{"compound": "amorphous HfO2 with 6.7 OH per nm²", "system": "reaction O-H* + HfCpCl3 → O-Hf(C5H5)Cl2* + HCl (HfCpCl3 = trichloro(cyclopentadienyl)hafnium) at a full inhibitor layer of acetylacetone (enol) (bound by Hacac + OH* → C5H7O2* + H2O; 3.3 per nm²), less one molecule per cell,, 1.19 nm² cell", "method": "ωB97M-V//r²SCAN+rVV10", "remark": "not checked against measurements; one patch of a glass that a learned potential made; the inhibitors move aside, over an unknown barrier", "reaction energy (from the separated reactants to the separated products) [eV]": -0.04}